Calculated properties

When the reaction O-H* + HfCp(OMe)3 → O-Hf(OMe)3* + CpH (HfCp(OMe)3 = (cyclopentadienyl)trimethoxohafnium) on β-Si3N4(0001) with surface group densities of 6.0 nm⁻² (OH) and 6.0 nm⁻² (NH) (cell footprint 1.50 nm², gas pressure set to 10 Pa) is calculated with transition-state theory on ωB97M-V//r²SCAN+rVV10 (remark: r2SCAN+rVV10 missed its lab check on sticking probabilities; a higher saddle may lie on the way; the slab has a lower form; with estimated vibrations), the log10 of the site-normalized net reaction rate in s⁻¹ at 150 °C, with competing channels neglected is -3.8, the log10 of the site-normalized net reaction rate in s⁻¹ at 250 °C, with competing channels neglected is -4.0, the log10 of the site-normalized net reaction rate in s⁻¹ at 350 °C, with competing channels neglected is -4.2 and the log10 of the site-normalized net reaction rate in s⁻¹ at 450 °C, with competing channels neglected is -4.2.

We ran detailed balance with unit sticking on optB88-vdW//rev-vdW-DF2 on SiCl4 on Rh(211) (remark: the same calculation in rev-vdW-DF2 missed its lab check on binding energies) and found that its log10 of the rate constant for desorption in s⁻¹ at 200 °C is 6.9, its log10 of the rate constant for desorption in s⁻¹ at 300 °C is 8.4 and its log10 of the rate constant for desorption in s⁻¹ at 400 °C is 9.4.

When a single gas-phase pair of neutral S and Sb atoms (lowest-energy state found, classical scattering from the repulsive branch, as a function of c.m. collision energy) is calculated with scalar-relativistic r²SCAN (remark: not checked against measurements), the MTCS at 100 eV is 4.32 Å², the MTCS at 300 eV is 2.56 Å², the MTCS at 1000 eV is 1.33 Å² and the MTCS at 3000 eV is 0.638 Å².

When the gas-phase ion-pair formation e⁻ + Al(iPr)Cl2 → Al(iPr)Cl⁺ + Cl⁻ + e⁻ is calculated with ωB97M-V//ωB97X-D3(BJ) (remark: not checked against measurements), the thermochemical threshold Eth(0 K) is 8.20 eV.